Computed values

HgMgS4Zn2 (P-4m2, No. 115)
functional: PET-OMAD-S+D3(BJ) (machine-learned potential)
bulk modulus: 71 GPa

BaCaO6Os (P3, No. 143)
functional: DFT-PBEsol
bulk modulus: 79 GPa

CdYZn4 (P6/mmm, No. 191)
functional: hybrid DFT (HSE06)
bulk modulus: 67 GPa

CuGaMgSr (R3m, No. 160)
functional: MACE-MPA-0 (machine-learned potential)
bulk modulus: 33 GPa

Cs2Hg3Ti2S8 (P-1)
functional: MACE-MPA-0 (machine-learned potential)
bulk modulus: 10 GPa

Mg4O6SnZn (P-3m1, No. 164)
functional: DFT-PBEsol
bulk modulus: 150 GPa

Ba3SeTe2 (Immm)
functional: DFT-PBEsol
bulk modulus: 34 GPa

CaAg3Ga2 (Cmmm)
functional: hybrid DFT (HSE06)
bulk modulus: 67 GPa

GeLiOsTa (F-43m, No. 216)
functional: DFT-PBEsol
bulk modulus: 206 GPa

NSc6Sn2 (Fm-3m, No. 225)
functional: DFT (r2SCAN)
bulk modulus: 86 GPa

Zn2CdHgS3Se (Amm2)
functional: DFT-PBEsol
bulk modulus: 66 GPa

Ag2MgPbSe4 (I-42m, No. 121)
functional: MACE-MPA-0 (machine-learned potential)
bulk modulus: 42 GPa

CGe2Sn (R3m, No. 160)
functional: hybrid DFT (HSE06)
bulk modulus: 95 GPa

Ba2SrS3 (P-3m1)
functional: DFT-PBEsol
bulk modulus: 48 GPa

NaLiSn2Br6 (R3)
functional: PET-MAD-S 1.6 (machine-learned potential)
bulk modulus: 6 GPa

As4HfPt4Ti2 (I-42m, No. 121)
functional: PET-MAD-S 1.6 (machine-learned potential)
bulk modulus: 130 GPa

AgAu2Mg2Ti2Zn (P-4m2, No. 115)
functional: PET-MAD-S 1.6 (machine-learned potential)
bulk modulus: 100 GPa

AuCuSr2 (Fm-3m, No. 225)
functional: vdW-DF-cx
bulk modulus: 44 GPa

Ba2O6PbSn (C2/m, No. 12)
functional: MACE-MPA-0 (machine-learned potential)
bulk modulus: 118 GPa

SSb2Se2 (Pnnm, No. 58)
functional: MACE-MPA-0 (machine-learned potential)
bulk modulus: 17 GPa

Cu8Ge (I4/mmm, No. 139)
functional: DFT-PBEsol
bulk modulus: 160 GPa

Ir2PtCu2Al3 (Cmm2)
functional: PET-MAD-S 1.6 (machine-learned potential)
bulk modulus: 189 GPa

BeMgSe2 (I-42d, No. 122)
functional: DFT-PBEsol
bulk modulus: 62 GPa

N2ScY (P2/m, No. 10)
functional: PET-OMAD-S (machine-learned potential)
bulk modulus: 171 GPa